DFT results

Calculations on SbPSO7 (P1) (species: H2O) with r2SCAN+rVV10 yield an energy released on H2O uptake of 1.22 eV per molecule and a first-step H2O uptake by mass of 6.1 %.